First-principles data

Crystal & Space group & Method & Bulk modulus B [GPa] \\
\hline
barium nickel copper arsenide (Ba$_{2}$NiCuAs$_{2}$) & No. 187 & PBEsol & 64 \\
ordered Hf$_{0.25}$Zr$_{0.75}$O$_{2}$ & No. 1 & PBEsol & 186 \\
InAuZr$_4$N$_2$ & P$\bar{6}$m2 & MACE-MPA-0 (machine-learned potential) & 148 \\
Cd1 Cu2 S1 Se1 Si1 Te2 & No. 1 & MACE-MPA-0 (machine-learned potential) & 50 \\
Co1 Fe2 Ru1 Si4 Sr2 & No. 21 & MACE-MPA-0 (machine-learned potential) & 75 \\
As2 Bi1 La3 & No. 164 & r2SCAN & 62 \\
yttrium zinc aluminum carbide (Y$_{2}$ZnAlC) & No. 123 & HSE06 & 93 \\
Nb-Mo compound Nb$_{5}$Mo$_{3}$ & No. 123 & PET-OMat-S (machine-learned potential) & 198 \\